Calculated properties

Crystal & Symmetry & System & Theory & Remark & Result \\
\hline
1T-HfTe2 & P-3m1 & sheet, 2 layers & r2SCAN & - & density of states within about 0.2 eV of the Fermi energy 0.168 states/eV per atom \\
WTa2C3 & #139 & (001) face, 6.6 Å film & r2SCAN+rVV10+SOC & - & density of states within about 0.2 eV of the Fermi energy 0.406 states/eV per atom \\
CuMgCa & #57 & (100) face, 5.7 Å film & r2SCAN & - & density of states within about 0.2 eV of the Fermi energy 0.619 states/eV per atom \\
NiMg5 & #123 & (110) face, 8.8 Å film & r2SCAN+rVV10 & - & density of states within about 0.2 eV of the Fermi energy 0.523 states/eV per atom \\
Sn3Au2 & #194 & (0001) face, 6.6 Å film & HSE06 & - & density of states within about 0.2 eV of the Fermi energy 0.472 states/eV per atom \\
Mo4C3 & #160 & (11-20) face, 6.0 Å film & r2SCAN+SOC & - & density of states within about 0.2 eV of the Fermi energy 0.568 states/eV per atom \\
YSc2S3 & P-3m1 & (11-20) surface, 3.7 Å film & r2SCAN & - & density of states within about 0.2 eV of the Fermi energy 1.014 states/eV per atom \\
V3S4 & #12 & - & SOGGA & not the ground state & density of states within about 0.2 eV of the Fermi energy 0.423 states/eV per atom; spin polarization P close to the Fermi level 10.98 %; highest spin magnetic moment among all atomic sites 1.669 μB \\
Mo2Ti & #164 & (10-10) face, 7.6 Å film & PBEsol & - & density of states within about 0.2 eV of the Fermi energy 0.912 states/eV per atom \\
TbB12 & Fm-3m & (001) surface, 7.4 Å film & PBEsol+SOC & - & density of states within about 0.2 eV of the Fermi energy 0.624 states/eV per atom; highest spin magnetic moment among all atomic sites 5.687 μB; highest atom-resolved orbital moment m_L in absolute value 1.281 μB \\
Cu2RhMg3 & #164 & - & r2SCAN+D3(BJ)-ATM & - & density of states within about 0.2 eV of the Fermi energy 0.369 states/eV per atom \\
Al2IrLa & #160 & (11-20) face, 8.7 Å film & HISS+SOC & - & density of states within about 0.2 eV of the Fermi energy 0.406 states/eV per atom \\